First-principles data

1. alpha-cristobalite SiO2 (101) surface, single silanol coverage 4.9 /nm², reaction O-H* + Hf(OMe)4 → O-Hf(OMe)3* + MeOH (first ligand exchange), 1.63 nm² slab cell: r2SCAN+rVV10 (remark: not checked against measurements) adsorption energy before reaction (negative if bound) -1.50 eV, reaction energy (from the separated reactants to the separated products) -1.20 eV, reaction energy (from the separated reactants to the adsorbed products, before desorption) -2.08 eV, desorption energy of the gaseous product 0.88 eV
2. (111) surface of germanium with every outermost atom terminated by a single hydrogen atom, etch step (*Ge)3Ge(OH) + HF(g) → (*Ge)2GeF(OH) + *GeH (HF breaking the Ge-Ge back bond), periodic slab with a lateral area of 1.25 nm²: HSE06-D3(BJ)//r2SCAN+rVV10 with a ωB97M-V cluster correction (remark: not checked against measurements; a structure isn't fully relaxed) adsorption energy before reaction (negative if bound) -0.51 eV, reaction energy (from the separated reactants to the product) 0.34 eV
3. mono-F-terminated Si(111), one F per top-layer Si, etch step (*Si)3Si• + CCl4(g) → (*Si)3SiCl + CCl3(g) (the dangling bond taking Cl from CCl4), lateral cell area of 1.15 nm²: HSE06-D3(BJ)//r2SCAN+rVV10 (remark: not checked against measurements) adsorption energy before reaction (negative if bound) -0.51 eV, reaction energy (from the separated reactants to the separated products) -1.33 eV, reaction energy (from the separated reactants to the adsorbed products, before desorption) -1.62 eV, desorption energy of the gaseous product 0.29 eV
4. Cl-covered Si(001)-2×1, reaction H(g) + Cl* → HCl(g) (abstraction by a radical) at a surface Ge atom next to Ge, 2.36 nm² cell: HSE06-D3(BJ)//r2SCAN+rVV10 (remark: not checked against measurements) adsorption energy before reaction (negative if bound) -0.02 eV, reaction energy (from the separated reactants to the separated products) -0.84 eV, reaction energy (from the separated reactants to the adsorbed products, before desorption) -1.13 eV, desorption energy of the gaseous product 0.30 eV